tetragonal Mo₁₀Si₅P (#97) by r2SCAN => bare plasma frequency ωpl 3.48 eV, rms band velocity at the Fermi level 3.21 ×10⁵ m/s, ρλ 13.9 ×10⁻¹⁶ Ω m², lowest plasma frequency ωp 3.46 eV, max. plasma freq. 3.53 eV, resistivity–mean free path product along the best axis 13.1 ×10⁻¹⁶ Ω m²
Mg8Au (I4/mmm) by r2SCAN => ρλ product along the least favorable axis 12.7 ×10⁻¹⁶ Ω m²
monoclinic Sr₂Sn₂As₂P (#12), Mössbauer hyperfine parameters of 119Sn by r²SCAN+rVV10 => Sn Mössbauer isomer shift with respect to CaSnO₃ or SnO₂ 2.26 mm/s, Mössbauer quadrupole splitting of tin 0.47 mm/s, principal component of the electric field gradient at the tin site -5.65 ×10²¹ V/m², (Vxx − Vyy)/Vzz at the Sn site 0.12
Sc2OCl2 (C2/m) by r²SCAN+rVV10 => mean atomic volume 19.6 Å³ per atom
Pt4Cu3 (R3) by r2SCAN => platinum 5d occupation number per atom 9.1, band center ε_5d − EF of occupied Pt states -3.40 eV, copper 3d occupation number per atom 9.8, band center ε_3d − EF of occupied Cu states -2.39 eV
tetragonal Ti₅PdPt₄ (#123) by r2SCAN => bare plasma frequency ωpl 4.85 eV, rms band velocity at the Fermi level 4.75 ×10⁵ m/s, ρλ 10.5 ×10⁻¹⁶ Ω m², lowest plasma frequency ωp 4.73 eV, max. plasma freq. 5.09 eV, resistivity–mean free path product along the best axis 10.4 ×10⁻¹⁶ Ω m²
triclinic C₁₄H₂₂N₂NiO₄S₄ (#2) by r²SCAN + spin-orbit coupling => spin-orbit splitting energy Δ0 of the valence band 0.17 eV, spin splitting of the valence band 0.00 meV, VB spin-splitting coefficient α 0.00 eV Å, CB spin splitting 0.00 meV, SOC-induced spin-splitting parameter α (conduction band) 0.00 eV Å
orthorhombic Pd₃Ag (#25) by r2SCAN => average Bader volume per Pd atom 15.7 Å3, average Bader volume per Ag atom 15.0 Å3